DFT results

Q: What does RPBE//rev-vdW-DF2 give for the reaction RhCl(PF3)2* → RhCl(PF3)* + PF3* on Rh(100) (remark: a bond is so stretched that an adsorbate may be little more than its pieces; it probably has a faster way to split)?
A: The intrinsic activation energy of the surface step, from the adsorbed reactant is 0.07 eV.

Task: estimate the optB88-vdW//rev-vdW-DF2 result for dissociation of adsorbed MoO₂Cl₂ into MoO₂Cl* and Cl* on Si-terminated MoSi₂(112) (tetragonal phase) bearing 4.0 N(CH₃)₂ per nm² (1.24 nm² cell) (remark: the same calculation in rev-vdW-DF2 missed its lab check on clean surfaces' barriers; the surface itself rearranges; it may split as it lands; the saddle has no imaginary mode on a rigid slab).
Answer: intrinsic activation energy of the surface step, from the adsorbed reactant 0.15 eV